Q: What does DFT-PBE give for MoCrSi$_{2}$ (P2$_{1}$) ((001) plane strained biaxially by -2.4%) (remark: doubtful)?
A: The magnetic moment is 0.30 μB per atom.

Task: estimate the rev-vdW-DF2 result for h-boron nitride (P6$_{3}$/mmc) (+3% strain along [1$\bar{1}$00], no Poisson relaxation).
Answer: energy relative to the unstrained cell 20.84 meV/atom and uniaxial stress, positive in tension 24.63 GPa

Q: What does revPBE+D3 give for Al5P4Sb (I-4)?
A: The volume is 22.1 Å³ per atom.

Task: estimate the DFT-PBEsol result for Au$_{2}$PbPSb (Amm2) (+1.2% [010] uniaxial strain).
Answer: longest distance from Sb to its first shell of neighbours 2.569 Å and mean transverse strain -0.162 %

Task: estimate the DFT-PBEsol result for Si$_{7}$C (P$\bar{4}$3m).
Answer: density of states within about 0.2 eV of the Fermi level 0.067 states/eV per atom, shear modulus (Hill average) 70.05 GPa, Young's modulus (Hill average) 173.4 GPa, elastic constant C11 180.7 GPa, elastic constant C12 74.90 GPa and elastic constant C44 84.52 GPa

Task: estimate the r2SCAN+rVV10 result for CaAl$_{2}$HfO$_{6}$ (R32).
Answer: calculated smallest direct gap 4.326 eV

Q: What does DFT-PBEsol give for ZrGeSi$_{2}$O$_{8}$ (I$\bar{4}$) ((001) plane strained biaxially by +0.75%)?
A: The calculated smallest direct gap is 2.269 eV.

Task: estimate the DFT-PBE result for Ba$_{2}$NbPbO$_{6}$ (Amm2).
Answer: formation energy -2.36 eV per atom

Task: estimate the rev-vdW-DF2 result for Sn$_{7}$ZnSe$_{8}$ (Cm).
Answer: volume 26.9 Å³ per atom

Experiment gives unstrained Pr2O3 (hexagonal, P-3m1) a band gap of 3.8 eV.
Task: estimate the DFT-PBE result for A-type praseodymium sesquioxide (-4.5% [1$\bar{1}$00] uniaxial strain).
Answer: calculated band gap 0.00 eV

Task: estimate the PET-OMAD-S (machine-learned potential) result for Ni$_{3}$Cu$_{3}$Sn$_{2}$ (Pmm2) (+4.5% shear deformation between [010] and [001]).
Answer: energy relative to the unstrained cell 3.279 meV/atom and shear stress 1.995 GPa

Task: estimate the PBE+U result for SrV2B2O7 (R32).
Answer: lattice constant a 5.082 Å and lattice constant c 25.81 Å